RPBE ΔSCF on r2SCAN+rVV10 geometries gives a surface Ni atom (bonded to 6 Si, and to W of the adsorbate; 1.3 Å below the adsorbate-free surface's top heavy atom) beside intact adsorbed WCl5 on clean NiSi(010) (Pnma setting, b the shortest axis) (coverage 0.89 per nm²) (remark: its lab check passed, but had no case like this; the thin slab distorts; the surface is metastable, as it has a lower form; at best metastable, as a reacted form is lower) a Ni 2p3/2 binding energy shift relative to the substrate peak of -0.40 eV. RPBE ΔSCF on r2SCAN+rVV10 geometries predicts that a surface Ni atom (bonded to 9 Ni, and to C of the adsorbate; 0.1 Å above the adsorbate-free surface's top heavy atom; one of 6 alike) beside reacted Mo(CO)6 (split into C5MoO5 (on Ni) and CO (on Ni)) on bare Ni(111) slab (coverage 1.20 per nm²) (remark: its lab check passed, but had no case like this; other products may be lower; about the mean of a spin-split line) has a Ni 2p3/2 binding energy shift relative to the substrate peak of 0.08 eV. PBEsol ΔSCF on r2SCAN+rVV10 geometries predicts that a Ni atom (in H3N2Ni; bonded to 2 N, and to 2 O of the surface) of the adsorbed product of the step O-Ni(acac)* + N2H4 → O-Ni(NHNH2)* + Hacac (earlier: Ni(acac)2 binds at O-H and loses acac as Hacac) on α-cristobalite SiO2(101) with 4.9 single silanols per nm² (coverage 0.61 per nm²) (remark: not checked against measurements; the product may have lower forms; less sure, as electrons probably drifted into a level that the hole pulls down; less sure for a transition metal in a compound) has a core-level Ni 2p3/2 binding-energy shift (relative to Ni bonded to 4 O in gaseous Ni(acac)2) of 0.41 eV.